Simulation summary

orthorhombic intermetallic BaMg5Ga2 (space group Immm), (010) facet, slab thickness = 12.2 Å; optB88-vdW (remark: doubtful); near-Fermi-level density of states (DOS, window half-width ≈ 0.2 eV) 0.460 states/eV per atom